Simulation summary

- otherwise hydrogen-covered silicon (110) surface, reaction SiH4(g) → SiH3* + H* (dissociative adsorption) at two top atoms that face each other across a trough (bare Si and bare Si), 1.25 nm² surface cell: transition-state theory on r2SCAN+rVV10 (remark: this method missed its lab check on barriers; a barrierless path may exist) log10 of the reaction rate per free site in s⁻¹ from the gas at 1 Torr and 400 °C 3.6, log10 of the reaction rate per free site in s⁻¹ from the gas at 1 Torr and 600 °C 3.7, log10 of the reaction rate per free site in s⁻¹ from the gas at 1 Torr and 800 °C 3.8, log10 of the reaction rate per free site in s⁻¹ from the gas at 1 Torr and 1000 °C 3.9
- amorphous SiO2 with 4.1 OH per nm², reaction O-Si(NCO)3* + H2O → O-Si(NCO)2(OH)* + HNCO (co-reactant's ligand exchange; following O-H* + Si(NCO)4 → O-Si(NCO)3* + HNCO; the grafted Si is bonded to one O of the surface), 1.45 nm² cell: transition-state theory on rev-vdW-DF2//r2SCAN+rVV10 (remark: r2SCAN+rVV10 missed its lab check on barriers; a higher saddle may lie on the way; one patch of a glass that a learned potential made) log10 of the reaction rate per free site (s⁻¹) from the gas phase at 1 Torr and 100 °C -1.0, log10 of the reaction rate per free site (s⁻¹) from the gas phase at 1 Torr and 200 °C -0.7, log10 of the reaction rate per free site (s⁻¹) from the gas phase at 1 Torr and 300 °C -0.5, log10 of the reaction rate per free site (s⁻¹) from the gas phase at 1 Torr and 400 °C -0.3, log10 of the first-order rate constant in s⁻¹ for barrier crossing from the adsorbed state at 100 °C 2.9, log10 of the first-order rate constant in s⁻¹ for barrier crossing from the adsorbed state at 200 °C 4.5